Calculated properties

TmMnO3 (space group Pnma) by r²SCAN => density 8.28 g/cm³, energy above competing phases 27 meV/atom
Ca5Pd2Sb (calcium palladium antimonide) (space group I4/mcm, no. 140) by r²SCAN => formation energy -0.77 eV/atom
HoMoB4 (holmium molybdenum boride) (space group Pbam, no. 55) by HSE06 (remark: 4f levels left out) => calculated band gap 0.51 eV
intermetallic Fe4Pt (space group I4/m, no. 87) by r²SCAN => formation energy -0.17 eV/atom
beta-Nb2C, Fe interstitial defect by r²SCAN => binding energy of one added Fe atom -3.36 eV, volume that one added Fe atom takes up 11.6 Å³, change of the cell's net moment with one Fe atom added 1.69 μB
Fe13Ge3 (iron germanide) (space group Pm-3m, no. 221) by r²SCAN => bulk modulus 148 GPa
SnMg2GeP4 (001) (space group I-4, no. 82) by r²SCAN (remark: may be polar) => surface energy 0.92 J/m2
TiIrSi (titanium iridium silicide) (space group Pnma, no. 62), (210) facet by r²SCAN => work function 4.65 eV